DFT results

compound	system	theory	remark	result
non-crystalline Al2O3 with 7.2 surface OH groups per square nanometer	reaction O-H* + HfI4 → O-HfI3* + HI, 1.11 nm² cell	r2SCAN+rVV10	one patch of a glass that a learned potential made; other bonds change too; the slab has a lower form	H-I distance at the transition state (a bond that the reaction forms) 1.73 Å; Hf-O distance at the transition state (a bond that the reaction forms) 1.92 Å; O-H distance at the transition state (a bond that the reaction breaks) 1.54 Å; Hf-I distance at the transition state (a bond that the reaction breaks) 4.11 Å; lower bound on the transition state's imaginary frequency 133 cm-1; zero-point correction to the transition-state energy (relative to the separated reactants) -0.08 eV
Si(100)-(2×1):H with one H per dimer atom	reaction Si-H* + HfI4 → Si-HfI3* + HI, 1.18 nm² cell	r2SCAN+rVV10	-	H-I distance at the transition state (a bond that the reaction forms) 1.67 Å; Hf-Si distance at the transition state (a bond that the reaction forms) 2.72 Å; Si-H distance at the transition state (a bond that the reaction breaks) 2.54 Å; lower bound on the transition state's imaginary frequency 402 cm-1
non-crystalline SiO2 with 4.1 surface OH per nm²	reaction O-H* + O-HfI3* → (O)2HfI2* + HI (later ligand exchange; following O-H* + HfI4 → O-HfI3* + HI; the grafted Hf is bonded to one O and one OH of the surface), 1.45 nm² cell	r2SCAN+rVV10	one patch of a glass that a learned potential made	H-I distance at the transition state (a bond that the reaction forms) 1.76 Å; O-H distance at the transition state (a bond that the reaction breaks) 1.42 Å; Hf-I distance at the transition state (a bond that the reaction breaks) 3.19 Å; lower bound on the transition state's imaginary frequency 459 cm-1